Computed values

Calculations on Ge3C [P-4m2] with PET-OMAD-S (machine-learned potential) yield an elastic modulus C44 of 76.34 GPa, a ν_H of 0.267, an empirically estimated Vickers hardness of 8.631 GPa, an aggregate compressional wave velocity V_P of 5.623 km s⁻¹, an isotropic aggregate V_S of 3.171 km s⁻¹ and a θ_D^el of 410.1 K.
Calculations on TiNb2N3 [P-3m1] with MACE-MPA-0 (machine-learned potential) yield an elastic modulus C44 of 172.8 GPa, a ν_H of 0.333, an aggregate compressional wave velocity V_P of 7.846 km s⁻¹, an isotropic aggregate V_S of 3.930 km s⁻¹ and a θ_D^el of 600.4 K.
With MACE-MPA-0 (machine-learned potential), we obtain for AlPO4 [I-4] an elastic modulus C44 of 17.49 GPa, a ν_H of 0.116, an aggregate compressional wave velocity V_P of 5.130 km s⁻¹, an isotropic aggregate V_S of 3.380 km s⁻¹ and a θ_D^el of 433.8 K. As measured, AlPO4 (α-quartz type, P3121) has a Poisson's ratio of 0.09 (298 K, Hill average from single-crystal constants, ultrasonic pulse), a longitudinal speed of sound of 5.29 km/s (298 K, Hill average from single-crystal constants, ultrasonic pulse), a transverse speed of sound of 3.55 km/s (298 K, Hill average from single-crystal constants, ultrasonic pulse) and a Debye temperature of 492.5 K (298 K, from elastic constants, ultrasonic pulse).
With PET-MAD-S 1.6 (machine-learned potential), we obtain for K2CaZnF6 [P4/mmm] an elastic modulus C44 of 20.60 GPa.
With PET-OMat-S+D3(BJ) (machine-learned potential), we obtain for InGa3Se2S2 [P3m1] an elastic modulus C44 of 10.21 GPa and a ν_H of 0.251.
With PET-OMAD-S (machine-learned potential), we obtain for CaHf2W2S6 [P4/mmm] an elastic modulus C44 of 35.05 GPa.
With optB88-vdW, we obtain for CuAu-ordered InGaSb2 [P-4m2] an elastic modulus C44 of 26.76 GPa, a ν_H of 0.280, an empirically estimated Vickers hardness of 3.180 GPa, an aggregate compressional wave velocity V_P of 3.603 km s⁻¹, an isotropic aggregate V_S of 1.992 km s⁻¹ and a θ_D^el of 205.0 K.
Calculations on Cd2SeTe [R3m] with Stillinger-Weber (force field) yield an elastic modulus C44 of 22.52 GPa, a ν_H of 0.281, an aggregate compressional wave velocity V_P of 3.701 km s⁻¹, an isotropic aggregate V_S of 2.042 km s⁻¹ and a θ_D^el of 216.3 K.